Simulation summary

Formula	Symmetry	Method	Remark	Result
AuAs2	Pnnm	DFT-r2SCAN	-	absorption of a small sphere in water (400 to 700 nm) 13 μm²/μm³; absorption of a small sphere in water (700 to 1350 nm) 5.3 μm²/μm³
ScCu6Au6	No. 71	DFT-r2SCAN	-	reflectance (450 nm) 59 %; reflectance (550 nm) 57 %; reflectance (633 nm) 64 %; reflectance (650 nm) 65 %
YbOs2Si2	No. 139	DFT-r2SCAN	-	magnetic moment 0.00 μB/atom
Ca2Ir5B4	No. 69	DFT-r2SCAN	metallic, and in good metals electrons carry most of the heat	bulk over shear modulus 1.86; longitudinal sound speed 5.42 km/s; transverse sound speed 3.04 km/s; mean sound speed 3.38 km/s; Debye temperature 419 K; minimum lattice thermal conductivity 1.1 W/(m K)